DFT results

| crystal | space group | system | functional | theoretical gap between filled and empty levels [eV] |
|---|---|---|---|---|
| trigonal Ga9NAs8 | P31m, trigonal | neutral As on the Ga site (As_Ga) (site 1 of 4), supercell size: 36 atoms | LDA | 0.084 |
| monoclinic In8P3As5 | Cm, monoclinic | In-site Pb (Pb_In) (site 6 of 6), site fraction 1/16 | HSE06 | 0.000 |
| InAl3As2Sb2 | P3m1 | Ge substituting for As (next to 4 Al), 1 in 8 | GAM | 0.000 |
| monoclinic YAgW2O8 | C2/m, monoclinic | neutral W vacancy (V_W) (6-fold site), supercell size: 24 atoms | optPBE-vdW | 0.501 |